Formula; Symmetry; Method; Remark; Result
TiPdZnAl; F4̄3m; SevenNet-l3i5 (machine-learned potential); -; "elastic constant C11 112.0 GPa; elastic constant C12 117.0 GPa; elastic constant C44 49.64 GPa"
TaNbCuNi; P4mm; PET-OMat-S (machine-learned potential); -; "elastic constant C11 178.7 GPa; elastic constant C12 203.8 GPa; elastic constant C13 152.2 GPa; elastic constant C33 231.4 GPa; elastic constant C44 67.43 GPa"
PbZn₃O₄; P4̄m2; BLYP; doubtful: the cell is unstable against strain in DFT; "elastic constant C11 158.7 GPa; elastic constant C12 50.96 GPa; elastic constant C13 85.49 GPa; elastic constant C33 120.7 GPa; elastic constant C44 -99.60 GPa"
MgCd₂Sn; P4/mmm; SevenNet-l3i5 (machine-learned potential); -; "elastic constant C11 56.11 GPa; elastic constant C12 39.59 GPa; elastic constant C13 38.62 GPa; elastic constant C33 51.37 GPa; elastic constant C44 0.06 GPa"
La₂Rh; Fm3̄m; PET-OMat-S (machine-learned potential); -; "elastic constant C11 100.8 GPa; elastic constant C12 33.95 GPa; elastic constant C44 -6.76 GPa"
KScSSe; P3m1; r²SCAN; doubtful: the cell is unstable against strain in DFT; "elastic constant C11 77.96 GPa; elastic constant C12 26.80 GPa; elastic constant C13 22.42 GPa; elastic constant C33 101.4 GPa; elastic constant C44 -26.07 GPa"
W₂AlSb₃; P4̄m2; GGA-PBEsol; doubtful: the cell is unstable against strain in DFT; "elastic constant C11 112.3 GPa; elastic constant C12 207.5 GPa; elastic constant C13 98.04 GPa; elastic constant C33 245.3 GPa; elastic constant C44 82.31 GPa"
NaLiSe; R3̄m; MACE-MPA-0 (machine-learned potential); -; "elastic constant C11 63.33 GPa; elastic constant C12 16.43 GPa; elastic constant C13 6.36 GPa; elastic constant C33 50.88 GPa; elastic constant C44 -1.63 GPa"
CaSnP₂; I4̄2d; GGA-PBEsol; doubtful: the cell is unstable against strain in DFT; "elastic constant C11 116.5 GPa; elastic constant C12 48.29 GPa; elastic constant C13 34.71 GPa; elastic constant C33 28.38 GPa; elastic constant C44 14.76 GPa"
Al4P2AsSb; P-4m2; GFN1-xTB (tight binding); -; "elastic constant C11 114.7 GPa; elastic constant C12 36.21 GPa; elastic constant C13 53.01 GPa; elastic constant C33 92.92 GPa; elastic constant C44 -14.94 GPa"
Fr₂CsScF₆; I4/m; PET-MAD-S 1.6 (machine-learned potential); doubtful: the cell is unstable against strain in DFT; "elastic constant C11 45.52 GPa; elastic constant C12 38.75 GPa; elastic constant C13 20.56 GPa; elastic constant C33 65.89 GPa; elastic constant C44 -4.29 GPa"
CoAg₃C₆P₆; P3̄1m; PET-OMat-S (machine-learned potential); doubtful: it relaxed to a cell whose proportions differ from the given one's by over 8%; "elastic constant C11 20.43 GPa; elastic constant C12 7.15 GPa; elastic constant C13 14.77 GPa; elastic constant C33 34.60 GPa; elastic constant C44 -21.29 GPa"
CaAg₂S₂; I4/mmm; SevenNet-0 (machine-learned potential); doubtful: the cell is unstable against strain in DFT; "elastic constant C11 20.39 GPa; elastic constant C12 126.1 GPa; elastic constant C13 35.11 GPa; elastic constant C33 98.34 GPa; elastic constant C44 -65.10 GPa"
LiSbTe₂; P4mm; GGA-PBEsol; doubtful: the cell is unstable against strain in DFT; "elastic constant C11 76.91 GPa; elastic constant C12 36.07 GPa; elastic constant C13 13.66 GPa; elastic constant C33 50.92 GPa; elastic constant C44 -48.41 GPa"
Cu₂IrAg; P4/mmm; PET-OMAD-S (machine-learned potential); -; "elastic constant C11 321.2 GPa; elastic constant C12 51.67 GPa; elastic constant C13 173.2 GPa; elastic constant C33 271.7 GPa; elastic constant C44 103.3 GPa"
BaZrN₂; I4̄2d; MACE-MPA-0+D3(BJ) (machine-learned potential); -; "elastic constant C11 168.5 GPa; elastic constant C12 56.96 GPa; elastic constant C13 64.19 GPa; elastic constant C33 69.26 GPa; elastic constant C44 15.07 GPa"